{"formula": "bare a-HfO2", "case": "etch step *HfF2 + HF(g) → *HfF2-F + H (on 1 O), where F is shared with Hf (HF splitting its H-F bond; once the site has reacted with 2 HF), 1.19 nm² slab cell", "xc": "r2SCAN+rVV10", "remark": "one patch of a glass that a learned potential made; the reference surface relaxed to a lower form; the site starts with other ligands than the equation's", "d_Hf-F (new bond, product) [Å]": 2.34}